According to HSE, MgPb4S4Se (R3m, #160) has a volume of 25.3 Å³/atom.
At the r²SCAN+D3(BJ) level, SSe7Sn3Ti (P3m1, #156) shows a volume of 24.8 Å³/atom.
According to MGGAC, YPd2Bi (Pm-3m) has a computed band gap of 0.00 eV.
According to r²SCAN, AsBa4N2PZn2 (Pm, #6) has a hole mass (harmonic mean over directions) of 0.340 m_e.
At the mBJ level, Sn3GeO8 (Pmmm) (+1% biaxial strain in the (010) plane) shows a mean electron mass of 0.25 m_e.
At the GGA-PBEsol level, ordered GaP0.2As0.8 (Imm2, #44) (-1.5% (001) biaxial strain) shows a volume of 21.8 Å³/atom.
At the SevenNet-l3i5+D3(BJ) (machine-learned potential) level, MgHg4Zn2S7 (Imm2) shows a shear modulus (Hill average) of 15.11 GPa, a Young's modulus (Hill average) of 41.87 GPa, a Poisson's ratio (Hill average) of 0.386, a longitudinal speed of sound in a polycrystal of 3.689 km/s, a transverse speed of sound in a polycrystal of 1.590 km/s and an elastic Debye temperature of 186.8 K.
At the GGA-PBEsol level, Co5In6Ni (Cmmm, #65) shows a volume of 14.6 Å³/atom.